Calculated properties

Task: estimate the HLE17 result for TiAlB4 [P6/mmm] (SL with (m, n) = (1, 1)).
Answer: DOS near EF (about ±0.4 eV) 0.263 states/eV per atom